First-principles data

Within DFT-r2SCAN, barium oxide (BaO) (P6₃/mmc) is found to have a theoretical density of 6.08 g/cm³, a decomposition energy (negative if stable) of 11 meV per atom and a cohesive energy of 5.19 eV atom⁻¹. In the lab, BaO (Fm-3m) shows a density of 5.992 g/cm³ and a cohesive energy of 5.23 eV per atom (298 K).
potassium strontium tantalum oxide (KSr₅TaO₈) (I4mm) was studied in DFT-r2SCAN, where its theoretical density equals 5.28 g/cm³, its decomposition energy (negative if stable) equals 54 meV per atom and its cohesive energy equals 5.63 eV atom⁻¹.
intermetallic YThAu₂ (Amm2) was studied in DFT-r2SCAN, where its theoretical density equals 11.76 g/cm³, its cohesive energy equals 5.05 eV atom⁻¹ and its electronic density of states at the Fermi level N(E_F) equals 0.66 per eV per atom.
Within DFT-r2SCAN, uranium tungsten boride (UWB₄) (Cmmm) is found to have a theoretical density of 12.17 g/cm³, a decomposition energy (negative if stable) of -17 meV per atom, a cohesive energy of 6.91 eV atom⁻¹ and an electronic density of states at the Fermi level N(E_F) of 0.38 per eV per atom.
Within DFT-r2SCAN, KVO₂(SeO₃) (P2₁/c) is found to have a theoretical density of 2.83 g/cm³, a decomposition energy (negative if stable) of 17 meV per atom and a cohesive energy of 4.65 eV atom⁻¹.
Within DFT-PBE, Th2Rh2In (P4/mbm) is found to have a theoretical density of 11.29 g/cm³, a decomposition energy (negative if stable) of -24 meV per atom, a cohesive energy of 6.12 eV atom⁻¹ and an electronic density of states at the Fermi level N(E_F) of 0.61 per eV per atom.
AgGeSb₂Te₅ (P3m1) was studied in r2SCAN+rVV10, where its theoretical density equals 6.69 g/cm³, its cohesive energy equals 2.85 eV atom⁻¹ and its electronic density of states at the Fermi level N(E_F) equals 0.276 per eV per atom.
NaGe2N3 (Cmc21) was studied in DFT-r2SCAN, where its theoretical density equals 4.78 g/cm³ and its cohesive energy equals 4.21 eV atom⁻¹.
tin oxide (SnO₂) (P-31m) was studied in r2SCAN+rVV10, where its theoretical density equals 7.09 g/cm³ and its cohesive energy equals 4.90 eV atom⁻¹. In the lab, SnO2 (P42/mnm) shows a density of 6.99 g/cm³. In the lab, SnO2 (tetragonal, P42/mnm) shows a cohesive energy of 4.77 eV per atom (atomization enthalpy at 298 K, thermochemical cycle).
Within r2SCAN+rVV10, BaPtP (P213) is found to have a theoretical density of 8.63 g/cm³, a cohesive energy of 5.22 eV atom⁻¹ and an electronic density of states at the Fermi level N(E_F) of 0.32 per eV per atom.
Within DFT-r2SCAN, Zn₂Th₅As₂N₆ (R-3m) is found to have a theoretical density of 9.09 g/cm³ and a cohesive energy of 5.97 eV atom⁻¹.
magnesium aluminum phosphide (Mg₃AlP₃) (P6₃mc) was studied in DFT-r2SCAN, where its theoretical density equals 2.27 g/cm³, its decomposition energy (negative if stable) equals 133 meV per atom and its cohesive energy equals 3.37 eV atom⁻¹.
Within DFT-r2SCAN, intermetallic SrPt (P6₃/mmc) is found to have a theoretical density of 8.53 g/cm³, a decomposition energy (negative if stable) of -25 meV per atom, a cohesive energy of 4.63 eV atom⁻¹ and an electronic density of states at the Fermi level N(E_F) of 0.33 per eV per atom.
cobalt iridium chloride (CoIrCl₆) (F222) was studied in r2SCAN+rVV10, where its theoretical density equals 3.53 g/cm³, its decomposition energy (negative if stable) equals 34 meV per atom and its cohesive energy equals 3.38 eV atom⁻¹.
Ti3Ir9Pt6H2 (C222) (no spin) was studied in DFT-r2SCAN, where its theoretical density equals 18.66 g/cm³, its cohesive energy equals 6.28 eV atom⁻¹ and its electronic density of states at the Fermi level N(E_F) equals 0.50 per eV per atom.
Within DFT-r2SCAN, dysprosium gallium telluride (DyGa₃Te₄) (P2/m) is found to have a theoretical density of 5.70 g/cm³ and a decomposition energy (negative if stable) of 84 meV per atom.
rock-salt SrPo was studied in r2SCAN+rVV10, where its theoretical density equals 6.23 g/cm³, its decomposition energy (negative if stable) equals -368 meV per atom and its cohesive energy equals 3.96 eV atom⁻¹. Measurements on it find a density of 6.3 g/cm³ (halite type).
hafnium tin sulfide (HfSnS₃) (Pnma) was studied in r2SCAN+rVV10, where its theoretical density equals 5.52 g/cm³, its decomposition energy (negative if stable) equals -12 meV per atom and its cohesive energy equals 5.18 eV atom⁻¹. Measurements on it find a density of 5.578 g/cm³ (orthorhombic, calculated from X-ray cell).
Within DFT-PBEsol, scandium cobalt silicide (Sc₂Co₃Si₅) (P4/mnc) is found to have a theoretical density of 5.16 g/cm³ and an electronic density of states at the Fermi level N(E_F) of 0.37 per eV per atom.
protactinium antimonide (Pa₃Sb₄) (I-43d) was studied in DFT-PBE, where its theoretical density equals 10.18 g/cm³, its decomposition energy (negative if stable) equals -14 meV per atom, its cohesive energy equals 5.05 eV atom⁻¹ and its electronic density of states at the Fermi level N(E_F) equals 2.17 per eV per atom.
barium palladium telluride (Ba₄PdTe₅) (Immm) was studied in r2SCAN+rVV10, where its theoretical density equals 5.49 g/cm³, its decomposition energy (negative if stable) equals 94 meV per atom, its cohesive energy equals 4.26 eV atom⁻¹ and its electronic density of states at the Fermi level N(E_F) equals 0.28 per eV per atom.
Within DFT-r2SCAN, Ni₃B₁₂S₈ (R-3m) is found to have a theoretical density of 3.29 g/cm³, a decomposition energy (negative if stable) of 78 meV per atom and a cohesive energy of 5.20 eV atom⁻¹.
Within r2SCAN+rVV10, YAg3Cl6 (R-3) is found to have a theoretical density of 4.31 g/cm³, a decomposition energy (negative if stable) of 22 meV per atom and a cohesive energy of 3.63 eV atom⁻¹.
lithium yttrium titanium oxide (LiYTiO₄) (Pnma) was studied in DFT-r2SCAN, where its theoretical density equals 3.76 g/cm³, its decomposition energy (negative if stable) equals 84 meV per atom and its cohesive energy equals 6.39 eV atom⁻¹.